r2SCAN+rVV10 gives Rb2NaNbTe4 (I-42m) a field gradient Vzz (Te) of 3.69 ×10²¹ V/m² and a field gradient's asymmetry (Te) of 0.07.
DFT-r2SCAN predicts that AuBa2Ge3Pt4 (P-4m2) has a field gradient Vzz (Ba) of -1.24 ×10²¹ V/m², a field gradient's asymmetry (Ba) of 0.69, a quadrupole coupling size (Ba) of 7.10 MHz and a highest NQR line (Ba) of 3.82 MHz.
DFT-r2SCAN predicts that Ca8InN4 (I4/m) has a field gradient Vzz (In) of 16.0 ×10²¹ V/m², a field gradient's asymmetry (In) of 0.00, a quadrupole coupling size (In) of 298 MHz, a highest NQR line (In) of 49.6 MHz, a field gradient Vzz (N) of -0.97 ×10²¹ V/m² and a field gradient's asymmetry (N) of 0.97.
r2SCAN+rVV10 gives CsTlPdBr4 (Pmmm) a field gradient Vzz (Br) of 35.2 ×10²¹ V/m², a field gradient's asymmetry (Br) of 0.15, a quadrupole coupling size (Br) of 263 MHz and a highest NQR line (Br) of 132 MHz.
DFT-r2SCAN predicts that B4Fe2W (Immm) has a field gradient Vzz (W) of 12.5 ×10²¹ V/m², a field gradient's asymmetry (W) of 0.27, a field gradient Vzz (Fe) of -4.47 ×10²¹ V/m² and a field gradient's asymmetry (Fe) of 0.83.
DFT-r2SCAN predicts that ScSe (P-6m2) has a field gradient Vzz (Sc) of -1.02 ×10²¹ V/m², a field gradient's asymmetry (Sc) of 0.00, a quadrupole coupling size (Sc) of 5.43 MHz, a highest NQR line (Sc) of 1.16 MHz, a field gradient Vzz (Se) of 2.55 ×10²¹ V/m² and a field gradient's asymmetry (Se) of 0.00.
DFT-r2SCAN predicts that Ag3Cu2La2 (C2/m) has a field gradient Vzz (La) of 4.17 ×10²¹ V/m², a field gradient's asymmetry (La) of 0.37, a quadrupole coupling size (La) of 20.7 MHz, a highest NQR line (La) of 4.38 MHz, a field gradient Vzz (Cu) of 5.28 ×10²¹ V/m² and a field gradient's asymmetry (Cu) of 0.73.
DFT-r2SCAN predicts that SrIrCu2 (R-3m) has a field gradient Vzz (Sr) of -8.70 ×10²¹ V/m², a field gradient's asymmetry (Sr) of 0.00, a quadrupole coupling size (Sr) of 64.2 MHz, a highest NQR line (Sr) of 10.7 MHz, a field gradient Vzz (Cu) of 3.74 ×10²¹ V/m² and a field gradient's asymmetry (Cu) of 0.00.
r2SCAN+rVV10 predicts that C12H11N5O (P21) has a field gradient Vzz (O) of -24.8 ×10²¹ V/m², a field gradient's asymmetry (O) of 0.96, a quadrupole coupling size (O) of 15.3 MHz and a highest NQR line (O) of 4.09 MHz.
DFT-r2SCAN predicts that AsC2SeTi4 (P-6m2) has a field gradient Vzz (C) of 0.25 ×10²¹ V/m², a field gradient's asymmetry (C) of 0.00, a field gradient Vzz (As) of -9.13 ×10²¹ V/m², a field gradient's asymmetry (As) of 0.00, a quadrupole coupling size (As) of 68.7 MHz and a highest NQR line (As) of 34.3 MHz.
DFT-r2SCAN gives AgSbO3 (C2/m) a field gradient Vzz (Ag) of 6.63 ×10²¹ V/m², a field gradient's asymmetry (Ag) of 0.80, a field gradient Vzz (Sb) of 4.36 ×10²¹ V/m², a field gradient's asymmetry (Sb) of 0.65, a quadrupole coupling size (Sb) of 57.3 MHz and a highest NQR line (Sb) of 16.0 MHz.
r2SCAN+rVV10 predicts that PRbSe4Sn (P2_1/m) has a field gradient Vzz (Rb) of 2.72 ×10²¹ V/m², a field gradient's asymmetry (Rb) of 0.79, a quadrupole coupling size (Rb) of 8.77 MHz, a highest NQR line (Rb) of 4.82 MHz, a field gradient Vzz (Sn) of 8.41 ×10²¹ V/m² and a field gradient's asymmetry (Sn) of 0.17.
r2SCAN+rVV10 predicts that hexagonal Rb3Sb (P6_3/mmc) has a field gradient Vzz (Sb) of 3.09 ×10²¹ V/m², a field gradient's asymmetry (Sb) of 0.00, a quadrupole coupling size (Sb) of 40.6 MHz and a highest NQR line (Sb) of 12.2 MHz.
DFT-r2SCAN predicts that AgCaSn2 (P4/mmm) has a field gradient Vzz (Sn) of 15.1 ×10²¹ V/m² and a field gradient's asymmetry (Sn) of 0.47.
r2SCAN+rVV10 gives AtCl4Tl (Fddd) a field gradient Vzz (Tl) of -4.24 ×10²¹ V/m², a field gradient's asymmetry (Tl) of 0.00, a field gradient Vzz (At) of -423 ×10²¹ V/m², a field gradient's asymmetry (At) of 0.01, a field gradient Vzz (Cl) of 20.1 ×10²¹ V/m² and a field gradient's asymmetry (Cl) of 0.20.
r2SCAN+U gives FeMo6Na9O24 (R-3) a field gradient Vzz (Fe) of 1.35 ×10²¹ V/m² and a field gradient's asymmetry (Fe) of 0.00.